Calculated properties

## Pd5SiSn (R3m), at 4 GPa
GGA-PBE results
ρ: 10.14 g/cc
average nearest-neighbor distance: 2.533 Å
min. Si–1NN distance: 2.315 Å
longest Si bond length in the first coordination shell: 2.714 Å
volumetric change: -5.718 %

## Ge2S3Se (P3m1)
MACE-MPA-0+D3(BJ) (machine-learned potential) results
V/N: 20.1 Å³ per atom

## ordered Ge0.5Sn0.5S0.75Se0.25 (Pm), at a pressure of 2 GPa
PET-OMat-S (machine-learned potential) results
V/N: 23.2 Å³ per atom

## ordered Sc0.5In0.5N (R-3m)
r²SCAN results
enthalpy of formation: -1.04 eV/atom

## C14 Laves phase NbFe2, biaxially strained by -1% in the (0001) plane
PET-OMat-S (machine-learned potential) results
energy relative to the unstrained structure: 1.818 meV/atom
⟨σ_∥⟩ (tension positive): -2.268 GPa

## MgBa6Sc (P-6m2), in the unit cell of NaBa6Sc
GGA-PBE results
average nearest-neighbor distance: 4.102 Å
avg. NN distance at the Mg site (12 neighbors): 4.196 Å

## SiO2 (I41/amd), at a pressure of 1.5 GPa
non-SCC DFTB (tight binding) results
enthalpy difference with respect to the Fd-3m structure: 209.4 meV/atom

## BaB2ZrO6 (R-3), -1% biaxial strain in the (0001) plane
GGA-PBEsol results
lattice parameter a: 5.120 Å
lattice parameter c: 17.15 Å
ρ: 4.429 g/cc
average nearest-neighbor distance: 1.582 Å
min. Zr–1NN distance: 2.076 Å
longest Zr bond length in the first coordination shell: 2.076 Å

## CoNi2Ru (Cmmm)
GGA-PBE results
remark: doubtful
density of states within about 0.2 eV of the Fermi energy: 1.417 states/eV per atom

## HfNbCSi (R3m)
PET-MAD-S 1.6 (machine-learned potential) results
elastic constant C44: 91.78 GPa
Hill-averaged Poisson ratio: 0.290
isotropic aggregate V_P: 5.592 km/s
S-wave velocity of the polycrystalline material: 3.040 km/s
Debye characteristic temperature from elastic data: 412.3 K

## ordered Hg0.5Zn0.5O (P3m1), in the unit cell of CdZnO2
PBE0 results
remark: doubtful: the run may have ended in a false, metastable or unconverged electronic or spin state
computed band-gap energy: 0.52 eV

## PbTi2NbO6 (P4/mmm)
r²SCAN results
V/N: 11.7 Å³ per atom

## GeCO4 (Cc)
GGA-PBEsol results
enthalpy of formation: -1.34 eV/atom

## In2O (Pn-3m)
GGA-PBEsol results
density of states within about 0.2 eV of the Fermi energy: 0.561 states/eV per atom

## MnI2, nanosheet
HSE results
remark: not the ground state
CBM depth below vacuum: 3.18 eV

## CdSeO4 (Cmcm)
HSE results
computed minimum vertical band gap: 3.893 eV

## BaFe2HfO6 (R3), biaxially strained by +2% in the (10-10) plane
GGA-PBE results
largest atomic spin magnetic moment: 3.749 μB
energy relative to the unstrained structure: 4.720 meV/atom
⟨σ_∥⟩ (tension positive): 2.782 GPa

## TiBiSc2O6 (R32), at 2 GPa
GGA-PBE results
largest atomic spin magnetic moment: 0.265 μB

## Mg3Zn2O5 (R-3m), -3% uniaxial strain along [0001]
SevenNet-l3i5 (machine-learned potential) results
V/N: 9.7 Å³ per atom

## CdInAlO4 (R3m), under uniaxial strain of -1% in the [0001] direction
PET-OMAD-S (machine-learned potential) results
energy relative to the unstrained structure: 0.714 meV/atom
axial stress under uniaxial loading (tensile positive): -1.884 GPa

## CrN (I4/mmm), biaxially strained by -1.2% in the (001) plane
LDA results
largest atomic spin magnetic moment: 1.481 μB
energy relative to the unstrained structure: 6.134 meV/atom
⟨σ_∥⟩ (tension positive): -10.07 GPa
measured: unstrained CrN (orthorhombic, Pnma): ordered moment 2.4 μB (for Cr)

## Ba2MgCl4I2 (I4/mmm), at a pressure of 2 GPa
GGA-PBEsol results
hole effective mass (harmonic mean over directions): 1.103 m0

## MoTe2, sheet, +1.5% uniaxial strain in its plane, at right angles to a shortest lattice vector
HSE06@PBE results
computed minimum vertical band gap: 1.646 eV

## high-temperature clinoenstatite (MgSiO3), biaxially strained by -0.5% in the (010) plane
GGA-PBE results
computed band-gap energy: 4.57 eV
measured: unstrained MgSiO3 (enstatite, Pbca): band gap 8.8 eV (300 K, normal-incidence specular reflectance)